{"compound": "As1 Cs1 Fe2 Si1", "space_group": "I4mm, #107", "system": "ferromagnetic (100) sheets with alternating magnetization", "method": "optB88-vdW", "total magnetic moment per atom [μB per atom]": 0.00}
{"compound": "hcp Ni", "space_group": "P63/mmc", "system": "spins alternating (0001) planes", "method": "DFT (PBE)", "total magnetic moment per atom [μB per atom]": 0.00, "expt.": "Ni (Fm-3m): saturation moment per atom 0.6 μB (bulk value)"}